Q: What does DFT (r2SCAN) give for an O atom (bonded to 1 Ga and 2 Zn; 3.26 Å from the defect) at an O vacancy holding two H (charge 0; as two H on metals; the missing O was bonded to 4 Zn; nearest metals Zn at 1.8 Å, Zn at 2.1 Å, Zn at 2.4 Å, Zn at 2.8 Å and Ga at 3.4 Å) in amorphous indium gallium zinc oxide with an atomic ratio of In:Ga:Zn = 1:3:6 (remark: not checked against measurements; a learned potential made the glass; with the core hole its sign may differ)?
A: The O 1s BE shift (initial state only) vs. mean O BE of the defect-free film is 0.09 eV and the initial-state chemical shift of the O 1s XPS binding energy from the same atom's defect-free value is -0.08 eV.

Q: What does DFT (r2SCAN) give for an O atom (bonded to 2 In and 1 Zn; 3.96 Å from the defect) at interstitial H (charge +1; as a hydroxyl; nearest metals Ga at 2.4 Å, Ga at 2.6 Å, In at 2.8 Å, In at 3.1 Å and Zn at 3.3 Å) in underdense amorphous InGaZnO4 of density 5.24 g/cm³ (remark: not checked against measurements; a learned potential made the glass; includes a lasting rearrangement of the glass; without the cell's charged background, about 0.2 eV higher per unit of positive charge; with the core hole its sign may differ)?
A: The O 1s BE shift (initial state only) vs. mean O BE of the defect-free film is -0.09 eV and the initial-state chemical shift of the O 1s XPS binding energy from the same atom's defect-free value is -0.10 eV.

Q: What does DFT (r2SCAN) give for an O atom (bonded to 2 Ga and 1 Zn; 3.10 Å from the defect) at an O vacancy with one H 3.9 Å away (charge -1; as H on metal; the missing O was bonded to 2 Ga and 2 Zn; the metals nearest to the vacant site are Ga at 1.4 Å, Ga at 1.7 Å, Ga at 2.1 Å, Ga at 3.0 Å and Ga at 3.6 Å) in amorphous Ga-Zn oxide (Ga:Zn = 5:1) (remark: not checked against measurements; a learned potential made the glass; metals trap two of the electrons; without the cell's charged background, about 0.2 eV higher per unit of positive charge; with the core hole its sign may differ)?
A: The O 1s BE shift (initial state only) vs. mean O BE of the defect-free film is 0.35 eV and the initial-state chemical shift of the O 1s XPS binding energy from the same atom's defect-free value is -0.04 eV.

Q: What does DFT (r2SCAN) give for an O atom (bonded to 3 In and 1 Ga; 2.73 Å from the defect) at an O vacancy with one H 2.8 Å away (charge -1; as H on metal; the missing O was bonded to 2 In and 2 Ga; the metals nearest to the vacant site are In at 1.8 Å, Ga at 1.9 Å, In at 2.2 Å, Ga at 2.5 Å and Ga at 3.6 Å) in a-In-Ga-O (cation ratio In:Ga = 2:1) (remark: not checked against measurements; a learned potential made the glass; metals trap two of the electrons, and in HSE06 such forms are almost never as stable as charge +1; includes a lasting rearrangement of the glass; without the cell's charged background, about 0.2 eV higher per unit of positive charge; with the core hole its sign may differ)?
A: The O 1s BE shift (initial state only) vs. mean O BE of the defect-free film is -0.12 eV and the initial-state chemical shift of the O 1s XPS binding energy from the same atom's defect-free value is 0.00 eV.

Q: What does DFT (r2SCAN) give for an O atom (bonded to 1 Ga and 2 Zn; 3.56 Å from the defect) (the lower in shift of 2 such) at an O vacancy holding one H (charge +1; as H on metal; the missing O was bonded to 2 Ga and 1 Zn; nearest metals Ga at 1.8 Å, Zn at 2.0 Å, Ga at 2.8 Å, Ga at 3.5 Å and Ga at 3.6 Å) in a-Ga-Zn-O (cation ratio Ga:Zn = 1:1) (remark: not checked against measurements; a learned potential made the glass; without the cell's charged background, about 0.2 eV higher per unit of positive charge; with the core hole its sign may differ)?
A: The O 1s BE shift (initial state only) vs. mean O BE of the defect-free film is -0.57 eV and the initial-state chemical shift of the O 1s XPS binding energy from the same atom's defect-free value is 0.04 eV.

Q: What does DFT (r2SCAN) give for an O atom (bonded to 4 Zn; 3.02 Å from the defect) at an O vacancy holding one H (charge -1; as H on metal; the missing O was bonded to 5 Zn; nearest metals Zn at 2.0 Å, Zn at 2.0 Å, Zn at 2.2 Å, Zn at 2.4 Å and Zn at 2.5 Å) in a-Ga-Zn-O (cation ratio Ga:Zn = 1:5) (remark: not checked against measurements; a learned potential made the glass; it may ionize in a larger cell; metals trap two of the electrons, and in HSE06 such forms are almost never as stable as charge +1; without the cell's charged background, about 0.2 eV higher per unit of positive charge; with the core hole its sign may differ)?
A: The O 1s BE shift (initial state only) vs. mean O BE of the defect-free film is 0.12 eV and the initial-state chemical shift of the O 1s XPS binding energy from the same atom's defect-free value is -0.06 eV.

Task: estimate the DFT (r2SCAN) result for an O atom (bonded to 2 Ga and 1 Zn; 3.87 Å from the defect) at interstitial H (charge +1; as a hydroxyl; nearest metals Zn at 2.4 Å, Ga at 2.4 Å, Ga at 2.5 Å, Zn at 2.6 Å and Ga at 2.7 Å) in a-Ga-Zn-O (cation ratio Ga:Zn = 2:1) (remark: not checked against measurements; a learned potential made the glass; without the cell's charged background, about 0.2 eV higher per unit of positive charge; with the core hole its sign may differ).
Answer: O 1s BE shift (initial state only) vs. mean O BE of the defect-free film -0.05 eV and initial-state chemical shift of the O 1s XPS binding energy from the same atom's defect-free value 0.17 eV

Task: estimate the DFT (r2SCAN) result for an O atom (bonded to 3 Ga; 2.70 Å from the defect) at an O vacancy holding one H (charge +1; as H on metal; the missing O was bonded to 3 Ga; nearest metals Ga at 1.9 Å, Ga at 2.2 Å, Ga at 2.5 Å, Ga at 3.4 Å and Ga at 3.4 Å) in a-In-Ga-O (cation ratio In:Ga = 1:5) (remark: not checked against measurements; a learned potential made the glass; includes a lasting rearrangement of the glass; without the cell's charged background, about 0.2 eV higher per unit of positive charge; with the core hole its sign may differ).
Answer: O 1s BE shift (initial state only) vs. mean O BE of the defect-free film 0.19 eV and initial-state chemical shift of the O 1s XPS binding energy from the same atom's defect-free value 0.48 eV

Task: estimate the DFT (r2SCAN) result for an O atom (bonded to 2 Ga and 1 Zn; 3.89 Å from the defect) at an O vacancy with two H 3.6 and 3.9 Å away (charge +2; as one H on metal and a hydroxyl; the missing O was bonded to 1 In and 3 Zn; the metals nearest to the vacant site are Zn at 1.7 Å, Zn at 2.2 Å, Zn at 2.2 Å, In at 2.5 Å and Zn at 3.0 Å) in amorphous indium gallium zinc oxide with an atomic ratio of In:Ga:Zn = 2:1:3 (remark: not checked against measurements; a learned potential made the glass; without the cell's charged background, about 0.2 eV higher per unit of positive charge; with the core hole its sign may differ).
Answer: O 1s BE shift (initial state only) vs. mean O BE of the defect-free film 0.21 eV and initial-state chemical shift of the O 1s XPS binding energy from the same atom's defect-free value 0.15 eV

Task: estimate the DFT (r2SCAN) result for an O atom (bonded to 1 Ga and 2 Zn; 3.16 Å from the defect) at interstitial H (charge -1; as a hydroxyl; nearest metals Ga at 2.4 Å, Zn at 2.5 Å, Zn at 2.5 Å, Zn at 2.7 Å and Zn at 2.7 Å) in a-Ga-Zn-O (cation ratio Ga:Zn = 1:2) (remark: not checked against measurements; a learned potential made the glass; metals trap two of the electrons, and in HSE06 such forms are almost never as stable as charge +1; includes a lasting rearrangement of the glass; without the cell's charged background, about 0.2 eV higher per unit of positive charge; with the core hole its sign may differ).
Answer: O 1s BE shift (initial state only) vs. mean O BE of the defect-free film 0.05 eV and initial-state chemical shift of the O 1s XPS binding energy from the same atom's defect-free value 0.21 eV

Q: What does DFT (r2SCAN) give for an O atom (neighbours Zn at 1.89 Å (which has 3 O), Zn at 1.91 Å (4 O), Zn at 1.92 Å (4 O); 2.89 Å from the defect) at an O vacancy holding one H (charge -1; as H on metal; the missing O was bonded to 1 In and 3 Zn; nearest metals Zn at 1.5 Å, Zn at 1.9 Å, In at 2.2 Å, Zn at 2.7 Å and Zn at 2.9 Å) in a-In-Zn-O (cation ratio In:Zn = 1:3) (remark: not checked against measurements; a learned potential made the glass; it may ionize in a larger cell; metals trap two of the electrons, and in HSE06 such forms are almost never as stable as charge +1; without the cell's charged background, about 0.2 eV higher per unit of positive charge; with the core hole its sign may differ)?
A: The O 1s BE shift (initial state only) vs. mean O BE of the defect-free film is -0.19 eV and the initial-state chemical shift of the O 1s XPS binding energy from the same atom's defect-free value is -0.47 eV.

Task: estimate the DFT (r2SCAN) result for an O atom (bonded to 3 In; 3.20 Å from the defect) at interstitial H (charge +1; as a hydroxyl; nearest metals In at 2.6 Å, In at 2.6 Å, In at 2.7 Å, In at 2.7 Å and In at 2.8 Å) in amorphous indium gallium zinc oxide with an atomic ratio of In:Ga:Zn = 5:1:3 (remark: not checked against measurements; a learned potential made the glass; without the cell's charged background, about 0.2 eV higher per unit of positive charge; with the core hole its sign may differ).
Answer: O 1s BE shift (initial state only) vs. mean O BE of the defect-free film -0.23 eV and initial-state chemical shift of the O 1s XPS binding energy from the same atom's defect-free value 0.12 eV

Task: estimate the DFT (r2SCAN) result for an O atom (bonded to 3 Ga; 3.58 Å from the defect) at interstitial H (charge +1; as a hydroxyl; nearest metals Ga at 2.4 Å, Ga at 2.4 Å, Ga at 2.7 Å, In at 3.1 Å and Ga at 3.1 Å) in amorphous indium gallium zinc oxide with an atomic ratio of In:Ga:Zn = 1:4:1 (remark: not checked against measurements; a learned potential made the glass; without the cell's charged background, about 0.2 eV higher per unit of positive charge; with the core hole its sign may differ).
Answer: O 1s BE shift (initial state only) vs. mean O BE of the defect-free film 0.42 eV and initial-state chemical shift of the O 1s XPS binding energy from the same atom's defect-free value 0.04 eV

Q: What does DFT (r2SCAN) give for an O atom (bonded to 3 In; to 4 In without the defect; 3.04 Å from the defect) at an O vacancy with one H 3.4 Å away (charge -1; as H on metal; the missing O was bonded to 3 In and 1 Zn; the metals nearest to the vacant site are Ga at 1.6 Å, In at 1.7 Å, In at 2.4 Å, Zn at 3.0 Å and In at 3.6 Å) in amorphous In-Ga-Zn oxide (In:Ga:Zn = 2:1:1) (remark: not checked against measurements; a learned potential made the glass; metals trap two of the electrons, and in HSE06 such forms are almost never as stable as charge +1; without the cell's charged background, about 0.2 eV higher per unit of positive charge; with the core hole its sign may differ)?
A: The O 1s BE shift (initial state only) vs. mean O BE of the defect-free film is -0.24 eV and the initial-state chemical shift of the O 1s XPS binding energy from the same atom's defect-free value is -0.11 eV.

Q: What does DFT (r2SCAN) give for an O atom (bonded to 3 In; to 2 In and 1 Ga without the defect; 2.27 Å from the defect) at an O vacancy (charge 0; the missing O was bonded to 2 In and 2 Ga; nearest metals Ga at 1.7 Å, Ga at 1.8 Å, In at 2.0 Å, In at 2.4 Å and In at 3.5 Å) in amorphous indium gallium zinc oxide with an atomic ratio of In:Ga:Zn = 3:2:1 (remark: not checked against measurements; a learned potential made the glass; includes a lasting rearrangement of the glass; with the core hole its sign may differ)?
A: The O 1s BE shift (initial state only) vs. mean O BE of the defect-free film is -0.20 eV and the initial-state chemical shift of the O 1s XPS binding energy from the same atom's defect-free value is 0.72 eV.

Q: What does DFT (r2SCAN) give for an O atom (bonded to 1 In and 3 Zn; 3.04 Å from the defect) at an O vacancy holding one H (charge +1; as H on metal; the missing O was bonded to 1 In and 2 Zn; nearest metals Zn at 1.9 Å, Zn at 2.0 Å, In at 2.1 Å, In at 3.3 Å and Ga at 3.4 Å) in amorphous indium gallium zinc oxide with an atomic ratio of In:Ga:Zn = 3:1:2 (remark: not checked against measurements; a learned potential made the glass; without the cell's charged background, about 0.2 eV higher per unit of positive charge; with the core hole its sign may differ)?
A: The O 1s BE shift (initial state only) vs. mean O BE of the defect-free film is -0.36 eV and the initial-state chemical shift of the O 1s XPS binding energy from the same atom's defect-free value is 0.17 eV.

Q: What does DFT (r2SCAN) give for an O atom (bonded to 3 Ga; 3.96 Å from the defect) at interstitial H (charge +1; as a hydroxyl; nearest metals Ga at 2.3 Å, Zn at 2.5 Å, In at 2.6 Å, Ga at 3.0 Å and In at 3.2 Å) in amorphous In-Ga-Zn oxide (In:Ga:Zn = 2:3:1) (remark: not checked against measurements; a learned potential made the glass; without the cell's charged background, about 0.2 eV higher per unit of positive charge; with the core hole its sign may differ)?
A: The O 1s BE shift (initial state only) vs. mean O BE of the defect-free film is 0.91 eV and the initial-state chemical shift of the O 1s XPS binding energy from the same atom's defect-free value is 0.46 eV.

Task: estimate the DFT (r2SCAN) result for an O atom (neighbours Ga at 1.97 Å (which has 5 O), In at 2.13 Å (6 O), In at 2.13 Å (6 O), In at 2.60 Å (5 O); 2.71 Å from the defect) at an O vacancy holding two H (charge 0; as two H on metals; the missing O was bonded to 4 In; nearest metals In at 2.1 Å, In at 2.2 Å, In at 2.4 Å, In at 2.6 Å and In at 3.8 Å) in amorphous indium gallium zinc oxide with an atomic ratio of In:Ga:Zn = 3:1:1 (remark: not checked against measurements; a learned potential made the glass; the structure isn't a minimum in HSE06; with the core hole its sign may differ).
Answer: O 1s BE shift (initial state only) vs. mean O BE of the defect-free film -0.31 eV and initial-state chemical shift of the O 1s XPS binding energy from the same atom's defect-free value -0.38 eV

Task: estimate the DFT (r2SCAN) result for an O atom (bonded to 1 In and 3 Zn; 3.75 Å from the defect) at interstitial H (charge -1; as a hydroxyl; nearest metals Zn at 2.3 Å, Zn at 2.3 Å, Zn at 2.6 Å, In at 2.6 Å and In at 2.6 Å) in a-In-Zn-O (cation ratio In:Zn = 1:5) (remark: not checked against measurements; a learned potential made the glass; metals trap two of the electrons, and in HSE06 such forms are almost never as stable as charge +1; without the cell's charged background, about 0.2 eV higher per unit of positive charge; with the core hole its sign may differ).
Answer: O 1s BE shift (initial state only) vs. mean O BE of the defect-free film -0.20 eV and initial-state chemical shift of the O 1s XPS binding energy from the same atom's defect-free value 0.01 eV

Task: estimate the DFT (r2SCAN) result for an O atom (bonded to 3 In and 1 Zn; 3.08 Å from the defect) at an O vacancy holding two H (charge 0; as two H on metals; the missing O was bonded to 3 In; nearest metals In at 1.8 Å, In at 2.2 Å, In at 2.3 Å, In at 3.1 Å and In at 3.3 Å) in amorphous In-Zn oxide (In:Zn = 5:1) (remark: not checked against measurements; a learned potential made the glass; includes a lasting rearrangement of the glass; with the core hole its sign may differ).
Answer: O 1s BE shift (initial state only) vs. mean O BE of the defect-free film 0.43 eV and initial-state chemical shift of the O 1s XPS binding energy from the same atom's defect-free value 0.11 eV

Task: estimate the DFT (r2SCAN) result for an O atom (bonded to 2 In and 1 Ga; 3.83 Å from the defect) at interstitial H (charge -1; as a hydroxyl; nearest metals Ga at 2.3 Å, Ga at 2.6 Å, In at 2.6 Å, Ga at 2.7 Å and In at 2.7 Å) in a-In-Ga-O (cation ratio In:Ga = 1:1) (remark: not checked against measurements; a learned potential made the glass; metals trap two of the electrons, and in HSE06 such forms are almost never as stable as charge +1; includes a lasting rearrangement of the glass; without the cell's charged background, about 0.2 eV higher per unit of positive charge; with the core hole its sign may differ).
Answer: O 1s BE shift (initial state only) vs. mean O BE of the defect-free film 0.10 eV and initial-state chemical shift of the O 1s XPS binding energy from the same atom's defect-free value 0.15 eV

Task: estimate the DFT (r2SCAN) result for an O atom (bonded to 2 In and 2 Ga; 2.77 Å from the defect) at interstitial H (charge -1; as H on metal; nearest metals Ga at 1.5 Å, Ga at 1.9 Å, Ga at 2.8 Å, In at 3.0 Å and Ga at 3.1 Å) in a-In-Ga-O (cation ratio In:Ga = 1:2) (remark: not checked against measurements; a learned potential made the glass; usually not the lowest form at this charge; without the cell's charged background, about 0.2 eV higher per unit of positive charge; with the core hole its sign may differ).
Answer: O 1s BE shift (initial state only) vs. mean O BE of the defect-free film 0.59 eV and initial-state chemical shift of the O 1s XPS binding energy from the same atom's defect-free value -0.05 eV

Q: What does DFT (r2SCAN) give for an O atom (bonded to 2 In and 1 Ga; 3.90 Å from the defect) at an O vacancy with one H 3.9 Å away (charge -1; as H on metal; the missing O was bonded to 2 Ga and 1 Zn; the metals nearest to the vacant site are Ga at 1.3 Å, Ga at 2.1 Å, In at 2.1 Å, Ga at 3.3 Å and Ga at 3.4 Å) in amorphous indium gallium zinc oxide with an atomic ratio of In:Ga:Zn = 1:2:1 (remark: not checked against measurements; a learned potential made the glass; metals trap two of the electrons, and in HSE06 such forms are almost never as stable as charge +1; without the cell's charged background, about 0.2 eV higher per unit of positive charge; with the core hole its sign may differ)?
A: The O 1s BE shift (initial state only) vs. mean O BE of the defect-free film is -0.53 eV and the initial-state chemical shift of the O 1s XPS binding energy from the same atom's defect-free value is -0.02 eV.

Task: estimate the DFT (r2SCAN) result for an O atom (bonded to 2 In and 2 Zn; 3.38 Å from the defect) at interstitial H (charge -1; as a hydroxyl; nearest metals In at 2.2 Å, Zn at 2.3 Å, Zn at 2.3 Å, Zn at 2.5 Å and Zn at 2.8 Å) in a-In-Zn-O (cation ratio In:Zn = 1:1) (remark: not checked against measurements; a learned potential made the glass; it may ionize in a larger cell; metals trap two of the electrons, and in HSE06 such forms are almost never as stable as charge +1; without the cell's charged background, about 0.2 eV higher per unit of positive charge; with the core hole its sign may differ).
Answer: O 1s BE shift (initial state only) vs. mean O BE of the defect-free film -0.35 eV and initial-state chemical shift of the O 1s XPS binding energy from the same atom's defect-free value 0.08 eV